First-principles data

Compound, Space group, Theory, Result
aubertite (CuAl(SO4)2Cl·14H2O), -, r2SCAN+rVV10, shortest H–O bond length 0.97 Å; shortest S–O bond length 1.48 Å; shortest Al–O bond length 1.87 Å; shortest Cu–O bond length 1.93 Å; shortest H–Cl bond length 2.05 Å
ZnCr2F12, P-1, r2SCAN+U+rVV10, bulk elastic modulus 28 GPa
PbZrGeO5, C2/c, r2SCAN, principal EFG component Vzz at the Ge site 2.17 ×10²¹ V/m²; ηQ(Ge) 0.05; magnitude of the Ge quadrupole coupling constant 10.3 MHz; highest Ge NQR frequency 1.71 MHz
Sc4AsS2, Cmcm, r2SCAN, reflectance at 450 nm 36 %; reflectance at 550 nm 42 %; reflectance at 633 nm 45 %; reflectance at 650 nm 46 %
HfZr2Ni3PdAs4, Pm, r2SCAN, Hf 5d orbital occupancy per atom 3.0; EF-referenced center of mass of the occupied Hf 5d partial DOS -3.19 eV; Zr 4d orbital occupancy per atom 3.2; EF-referenced center of mass of the occupied Zr 4d partial DOS -3.02 eV; Ni 3d orbital occupancy per atom 8.9; EF-referenced center of mass of the occupied Ni 3d partial DOS -2.13 eV
Fe3Ir, Fm-3m, r2SCAN, V/N 12.7 Å^3/atom
NaFe2O3, P21/m, r2SCAN+U, electron effective mass 4.60 m_e
Mn2FeSi, Pmmm, r2SCAN, shortest Mn–Fe bond length 2.53 Å; shortest Mn–Si bond length 2.53 Å
EuGa, C2/m, r2SCAN, bulk elastic modulus 38 GPa
Ba2SrIn2, C2/m, r2SCAN, principal EFG component Vzz at the Sr site -1.87 ×10²¹ V/m²; ηQ(Sr) 0.46; magnitude of the Sr quadrupole coupling constant 13.8 MHz; highest Sr NQR frequency 2.26 MHz
BaCuTe2S4, I-42m, r2SCAN, magnitude of the S quadrupole coupling constant 26.5 MHz; highest S NQR frequency 13.8 MHz
Sr2Mg3Zn2, C2/m, r2SCAN, average Sr Bader charge 1.24 e; average Mg Bader charge 0.80 e; average Zn Bader charge -2.44 e
C18H13NO2, P-1, r2SCAN+rVV10, C 2p orbital occupancy per atom 2.7; DOS-weighted average of E − E_VBM over occupied C 2p states -4.95 eV; H 1s orbital occupancy per atom 0.7; DOS-weighted average of E − E_VBM over occupied H 1s states -5.72 eV; O 2p orbital occupancy per atom 4.5; DOS-weighted average of E − E_VBM over occupied O 2p states -4.12 eV
La6Rh2O, P21/c, r2SCAN, magnetic moment per atom 0.16 μB per atom
L12 PdCu3, Pm-3m, r2SCAN, volume-specific absorption cross-section σ_abs/V of a small sphere in H₂O (400–700 nm) 20 μm²/μm³; volume-specific absorption cross-section σ_abs/V of a small sphere in H₂O (700–1350 nm) 4.9 μm²/μm³
TiRhSn, P-62m, r2SCAN, V/N 17.0 Å^3/atom